First-principles data

Task: estimate the r2SCAN+rVV10 result for a surface Al atom (bonded to 6 Ru and 3 Al, and to 2 C and Co of the adsorbate; 0.2 Å below the adsorbate-free surface's top heavy atom) beside intact adsorbed dicobalt hexacarbonyl tert-butylacetylene on bare RuAl(110) (coverage 1.00 per nm²) (remark: at best metastable, as a reacted form is lower).
Answer: shortest Al–Ru bond length 2.45 Å, maximum Al–Ru bond length 2.63 Å, shortest Al–Al bond 2.87 Å, maximum Al–Al bond length 2.92 Å, length of the shortest aluminum–carbon bond to the adsorbate 2.24 Å and longest Al–C(ads) bond length 2.27 Å